SnSTe (space group Imma), neutral V_Sn center (6-fold site), 36-atom cell, from the pure elements | PET-OMat-S (machine-learned potential) | formation enthalpy: 1.85 eV
MgCd₃SeTe₃ (space group P3m1), neutral Fᵢ center, 32-atom cell, from the pure elements | HSE06 (remark: doubtful: it includes the strain energy of another functional's geometry) | formation enthalpy: -2.33 eV
OsTlCl₆ (space group R3̄m), neutral V_Tl center, 32-atom cell, from the pure elements | PET-OMat-S (machine-learned potential) (remark: doubtful: it relaxed to a cell whose proportions differ from the given one's by over 8%) | formation enthalpy: 2.36 eV
Hg3Se2Te (space group Pmm2), neutral Se vacancy (site 2 of 3), 24-atom cell, from the pure elements | r²SCAN | formation enthalpy: 1.35 eV
K₃Ag₂F₇ (space group Ccce), neutral V_K center (9-fold site), 24-atom cell, from the pure elements | PBEsol | formation enthalpy: 4.37 eV
Mg₄La₅Al (space group P4/mmm), neutral Mg_Al center, 40-atom cell, from the pure elements | MACE-MPA-0 (machine-learned potential) | formation enthalpy: 0.44 eV
Mg2Cd2Se3Te (space group R3m), neutral Te-on-Cd antisite (next to 1 Se and 3 Te), 32-atom cell, from the pure elements | MACE-MPA-0+D3(BJ) (machine-learned potential) | formation enthalpy: 1.98 eV
MgTaIr₂ (space group P4/mmm), neutral V_Ta center, 32-atom cell, from the pure elements | HSE06 (remark: doubtful: it includes the strain energy of another functional's geometry) | formation enthalpy: 2.09 eV
Ca₂MgPd₃Sb₄ (space group P4̄m2), neutral V_Sb center (site 1 of 3), 30-atom cell, from the pure elements | GAM (remark: doubtful: it includes the strain energy of another functional's geometry) | formation enthalpy: 0.30 eV
Mg4SnSiO8 (space group P3m1), neutral O vacancy (site 3 of 4), 42-atom cell, from the pure elements | GAM | formation enthalpy: 5.96 eV
NiMoF₆ (space group R3̄), neutral Hᵢ center, 32-atom cell, from the pure elements | r²SCAN+rVV10 | formation enthalpy: 0.56 eV
Rh₅Ga₂Ge (space group Pbam), neutral Ge_Ga center, 32-atom cell, from the pure elements | HSE06 (remark: doubtful: it includes the strain energy of another functional's geometry) | formation enthalpy: 0.21 eV